Q: What does r²SCAN+rVV10 give for Er1 F3 O3 Rb2 Se1 (R3m)?
A: The volume is 16 Å^3/atom.

Task: estimate the hybrid DFT (HSE06) result for Cs4 In1 Nb1 P4 (I222).
Answer: volume 36 Å^3/atom

Task: estimate the DFT (r2SCAN) result for Al7 Ga5 O17 (Cm).
Answer: volume 11 Å^3/atom

Q: What does r²SCAN+rVV10 give for Pb1 S3 Se1 Sr3 (P4/mmm)?
A: The volume is 28 Å^3/atom.